First-principles data

According to PBEsol on rescaled r2SCAN geometries, decohesion at a (100) layer of interstitial fluorine atoms in molybdenum (#229) (2.52 F atoms/nm² (1 per 4 primitive surface cells), charge-neutral supercell, cleaved between atomic layers 1.58 Å apart) (remark: not checked against measurements; may be of another magnetic state) has a change in the rigid work of separation per F atom (from the pure crystal's) of -5.50 eV, a peak traction (in rigid separation, estimated at r2SCAN's peak opening) of 30.9 GPa and a relative change in the peak traction (from the pure crystal's, estimated at r2SCAN's peak opening) of -26.9 %.